Q: What does HSE06 on r2SCAN+rVV10 geometries give for HfS2 (P-3m1) with N on 2.08% of the S sites (6.2×10²⁰ cm⁻³) (bulk layered crystal, periodic array of neutral dopants, at the undoped r2SCAN+rVV10 lattice, no spin-orbit coupling) (remark: not checked against measurements)?
A: The distance of E_F below the VB edge is 0.133 eV and the distance of the Fermi level below the bottom of the conduction band is 2.073 eV.

Task: estimate the TASK on r2SCAN geometries result for BP (F-43m) with Ge on 3.12% of the P sites (1.3×10²¹ cm⁻³) (periodic array of neutral dopants, at the undoped r2SCAN lattice, no spin-orbit coupling) (remark: not checked against measurements).
Answer: rigid-band E_V − E_F of the undoped host at the same hole density 0.405 eV and rigid-band density of states at the Fermi level of the undoped host at the same hole concentration 5.2e+21 per eV per cm³

Q: What does LAK on r2SCAN geometries give for SiGe (F-43m) at a substitutional Be doping level of 7.3×10²⁰ cm⁻³ (Si-site dopant fraction x = 3.12%) (long-range-ordered alloy, regularly spaced neutral dopants, constrained to the pristine r2SCAN cell, no SO coupling) (remark: not checked against measurements)?
A: The distance of E_F below the VB edge is 0.408 eV and the distance of the Fermi level below the bottom of the conduction band is 1.422 eV.

Q: What does TASK on r2SCAN geometries give for AlAs (F-43m) with 6.25% of the Al atoms replaced by Cd (1.4×10²¹ cm⁻³) (neutral dopants in a periodic supercell, undoped r2SCAN lattice parameters, without SOC) (remark: not checked against measurements)?
A: The distance of E_F below the VB edge is 0.178 eV and the distance of the Fermi level below the bottom of the conduction band is 2.519 eV.

Task: estimate the LAK on r2SCAN geometries result for GaSb (F-43m) with 6.25% of the Ga atoms replaced by Zn (1.1×10²¹ cm⁻³) (periodic dopant array, charge state q = 0, cell fixed to the undoped r2SCAN+rVV10 lattice, no SOC) (remark: not checked against measurements).
Answer: E_V − E_F (undoped host with the same number of holes in jellium) 0.387 eV

Q: What does TASK on r2SCAN geometries give for AlP (F-43m) at a substitutional Be doping level of 3.8×10²⁰ cm⁻³ (Al-site dopant fraction x = 1.56%) (neutral dopants in a periodic supercell, undoped r2SCAN lattice parameters, without SOC) (remark: not checked against measurements)?
A: The distance of E_F below the VB edge is 0.082 eV and the distance of the Fermi level below the bottom of the conduction band is 2.544 eV.

Task: estimate the HSE06 on r2SCAN geometries result for P-4m2 GaAlAs₂ with 6.8×10²⁰ Zn atoms/cm³ occupying 6.25% of the Al positions (long-range-ordered alloy, regularly spaced neutral dopants, constrained to the pristine r2SCAN cell, no SO coupling) (remark: not checked against measurements).
Answer: E_V − E_F (undoped host with the same number of holes in jellium) 0.200 eV

Q: What does r2SCAN give for GaAlAs2 (P-4m2) with Si on 6.25% of the As sites (1.4×10²¹ cm⁻³) (ordered alloy, periodic array of neutral dopants, at the undoped r2SCAN lattice, no spin-orbit coupling) (remark: not checked against measurements)?
A: The distance of E_F below the VB edge is 0.234 eV and the distance of the Fermi level below the bottom of the conduction band is 1.594 eV.

Q: What does LAK on r2SCAN+rVV10 geometries give for Mo-site-doped 2H-MoS₂ (P63/mmc) with an atomic ratio V/(Mo + V) of 3.12% (5.8×10²⁰ cm⁻³) (layered bulk, neutral dopants in a periodic supercell, undoped r2SCAN+rVV10 lattice parameters, without SOC) (remark: not checked against measurements)?
A: The distance of E_F below the VB edge is 0.292 eV and the distance of the Fermi level below the bottom of the conduction band is 1.328 eV.

Task: estimate the HSE06 on r2SCAN geometries result for P-4m2 GaAlAs₂ with 6.8×10²⁰ Be atoms/cm³ occupying 6.25% of the Ga positions (long-range-ordered alloy, regularly spaced neutral dopants, constrained to the pristine r2SCAN cell, no SO coupling) (remark: not checked against measurements).
Answer: E_V − E_F (undoped host with the same number of holes in jellium) 0.200 eV

Task: estimate the r2SCAN result for AlSb (F-43m) at a substitutional Si doping level of 5.4×10²⁰ cm⁻³ (Sb-site dopant fraction x = 3.12%) (periodic dopant array, charge state q = 0, cell fixed to the undoped r2SCAN+rVV10 lattice, no SOC) (remark: not checked against measurements).
Answer: distance of E_F below the VB edge 0.171 eV and distance of the Fermi level below the bottom of the conduction band 1.613 eV

Q: What does TASK on r2SCAN geometries give for Ge (Fd-3m) with Zn on 1.56% of the Ge sites (6.8×10²⁰ cm⁻³) (periodic array of neutral dopants, at the undoped r2SCAN lattice, no spin-orbit coupling, conduction band edge taken at L) (remark: not checked against measurements)?
A: The rigid-band E_V − E_F of the undoped host at the same hole density is 0.543 eV and the rigid-band density of states at the Fermi level of the undoped host at the same hole concentration is 4.4e+21 per eV per cm³.

Q: What does r2SCAN give for AlSb (F-43m) at a substitutional Zn doping level of 5.4×10²⁰ cm⁻³ (Al-site dopant fraction x = 3.12%) (periodic dopant array, charge state q = 0, cell fixed to the undoped r2SCAN+rVV10 lattice, no SOC) (remark: not checked against measurements)?
A: The rigid-band E_V − E_F of the undoped host at the same hole density is 0.174 eV and the rigid-band density of states at the Fermi level of the undoped host at the same hole concentration is 4.7e+21 per eV per cm³.

Task: estimate the r2SCAN result for InSb (F-43m) at a substitutional Be doping level of 4.5×10²⁰ cm⁻³ (In-site dopant fraction x = 3.12%) (periodic dopant array, charge state q = 0, cell fixed to the undoped r2SCAN+rVV10 lattice, no SOC) (remark: not checked against measurements).
Answer: E_V − E_F (undoped host with the same number of holes in jellium) 0.199 eV

Q: What does r2SCAN give for ZnTe (F-43m) at a substitutional N doping level of 5.6×10²⁰ cm⁻³ (Te-site dopant fraction x = 3.12%) (periodic dopant array, charge state q = 0, cell fixed to the undoped r2SCAN+rVV10 lattice, no SOC) (remark: not checked against measurements)?
A: The E_V − E_F (undoped host with the same number of holes in jellium) is 0.160 eV.

Q: What does r2SCAN give for a 3C-SiC crystal (F-43m) with 3.0×10²¹ beryllium atoms per cubic centimeter incorporated on 6.25% of its silicon sites (non-SOC calculation, ordered array of charge-neutral dopants, undoped r2SCAN cell parameters, dopant point group -43m) (remark: not checked against measurements; another form is close in energy, and other methods may prefer it)?
A: The E_V − E_F (undoped host with the same number of holes in jellium) is 0.427 eV.

Task: estimate the LAK on r2SCAN geometries result for BAs (F-43m) at a substitutional Ge doping level of 5.7×10²⁰ cm⁻³ (As-site dopant fraction x = 1.56%) (neutral dopants in a periodic supercell, undoped r2SCAN lattice parameters, without SOC) (remark: not checked against measurements).
Answer: distance of E_F below the VB edge 0.241 eV and distance of the Fermi level below the bottom of the conduction band 1.903 eV

Q: What does TASK on r2SCAN geometries give for InSb (F-43m) at a substitutional Be doping level of 9.0×10²⁰ cm⁻³ (In-site dopant fraction x = 6.25%) (periodic dopant array, charge state q = 0, cell fixed to the undoped r2SCAN+rVV10 lattice, no SOC) (remark: not checked against measurements)?
A: The distance of E_F below the VB edge is 0.313 eV and the distance of the Fermi level below the bottom of the conduction band is 0.781 eV.

Q: What does HSE06 on r2SCAN geometries give for CdTe (F-43m) at a substitutional As doping level of 9.0×10²⁰ cm⁻³ (Te-site dopant fraction x = 6.25%) (periodic dopant array, charge state q = 0, cell fixed to the undoped r2SCAN+rVV10 lattice, no SOC) (remark: not checked against measurements)?
A: The distance of E_F below the VB edge is 0.185 eV and the distance of the Fermi level below the bottom of the conduction band is 1.604 eV.

Task: estimate the r2SCAN result for substitutional Si_(1−x)Be_x (Fd-3m, x = 3.12%, [Be] = 1.5×10²¹ cm⁻³) (neutral dopants in a periodic supercell, undoped r2SCAN lattice parameters, without SOC) (remark: not checked against measurements).
Answer: rigid-band E_V − E_F of the undoped host at the same hole density 0.601 eV and rigid-band density of states at the Fermi level of the undoped host at the same hole concentration 8.7e+21 per eV per cm³

Task: estimate the r2SCAN result for substitutional Ge_(1−x)Zn_x (Fd-3m, x = 3.12%, [Zn] = 1.4×10²¹ cm⁻³) (periodically repeated neutral dopants, lattice constants fixed at the undoped r2SCAN values, no SOC, L-point conduction band edge) (remark: not checked against measurements).
Answer: E_V − E_F (undoped host with the same number of holes in jellium) 0.723 eV

Task: estimate the HSE06 on r2SCAN geometries result for CdTe (F-43m) at a substitutional Cu doping level of 9.0×10²⁰ cm⁻³ (Cd-site dopant fraction x = 6.25%) (periodic dopant array, charge state q = 0, cell fixed to the undoped r2SCAN+rVV10 lattice, no SOC) (remark: not checked against measurements).
Answer: distance of E_F below the VB edge 0.162 eV and distance of the Fermi level below the bottom of the conduction band 1.590 eV

Task: estimate the r2SCAN result for GaP (F-43m) at a substitutional C doping level of 3.9×10²⁰ cm⁻³ (P-site dopant fraction x = 1.56%) (neutral dopants in a periodic supercell, undoped r2SCAN lattice parameters, without SOC) (remark: not checked against measurements).
Answer: E_V − E_F (undoped host with the same number of holes in jellium) 0.137 eV

Task: estimate the HSE06 on r2SCAN geometries result for GaAlAs2 (P-4m2) with Cd on 6.25% of the Al sites (6.8×10²⁰ cm⁻³) (ordered alloy, periodic array of neutral dopants, at the undoped r2SCAN lattice, no spin-orbit coupling) (remark: not checked against measurements).
Answer: distance of E_F below the VB edge 0.177 eV and distance of the Fermi level below the bottom of the conduction band 1.895 eV